Q: What does WC give for Au2 Sr1 Y1 Zn2 (No. 164)?
A: The electronic DOS in a window of about ±0.2 eV centered on the Fermi energy is 0.650 states/eV per atom.